Calculated properties

Y2Sc2InN5 (I4mm), (110) surface, 7.0 Å film | MACE-MPA-0+D3(BJ) (machine-learned potential) | surface energy: 1.38 J/m²
AgSe (110) surface (F-43m), 6.2 Å thick film | PET-MAD-S 1.6 (machine-learned potential) | surface energy: 0.34 J/m²
Al3Sb2P (I-4m2), (100) surface, 10.6 Å film | PET-OMAD-S (machine-learned potential) | surface energy: 0.66 J/m²
ordered Ge0.5Si0.5O2 (100) surface (P21), 4.4 Å thick film | DFT (PBE) (remark: doubtful: it includes the strain energy of another functional's geometry) | surface energy: 0.47 J/m²
fcc cobalt (111) surface, 10.1 Å thick film | DFT (PBE) | surface energy: 2.10 J/m² [expt.: Co (Fm-3m): mean surface energy = 2.282 J/m² (high temperature, near melting point)]
aluminium oxide (Al2O3) (R3m), (11-20) slab, 6.0 Å thick film | DFT-LDA (remark: doubtful: it includes the strain energy of another functional's geometry) | surface energy: 1.77 J/m² [expt.: Al2O3 (phase not stated): mean surface energy = 0.9 J/m²]
AlGaO3 (11-20) surface (R3c), 4.9 Å thick film | PET-OMat-S (machine-learned potential) | surface energy: 1.47 J/m²
AlBMo MAB phase (001) surface, 7.7 Å thick film | PET-OMat-S (machine-learned potential) | surface energy: 2.68 J/m²
LaO6Y3 (11-20) surface (P3m1), 5.6 Å thick film | DFT (PBEsol) | surface energy: 1.38 J/m²
SeTe5 (100) surface (C2), 17.6 Å thick film | r²SCAN+rVV10 | surface energy: 0.56 J/m²
magnesium germanium nitride (MgGeN2) (P3m1), (11-20) slab, 6.4 Å thick film | PET-OMat-S (machine-learned potential) | surface energy: 1.10 J/m²
TaGe2 (P6222), (0001) surface, 11.2 Å film | r²SCAN+rVV10 (remark: doubtful: it includes the strain energy of another functional's geometry) | surface energy: 2.11 J/m²
Ta2W (100) surface (Fmmm), 8.1 Å thick film | PET-OMat-S (machine-learned potential) | surface energy: 2.97 J/m²
Co4Fe5Ni (110) surface (P4/mmm), 7.9 Å thick film | DFT (r2SCAN) (remark: doubtful: it includes the strain energy of another functional's geometry) | surface energy: 2.42 J/m²
Pb3SeTe2 (P-3m1), (11-20) surface, 6.8 Å film | DFT (PBE) | surface energy: 0.43 J/m²
cuprite-type argentous oxide (111) surface, 8.2 Å thick film | DFT (PBEsol) | surface energy: 0.60 J/m²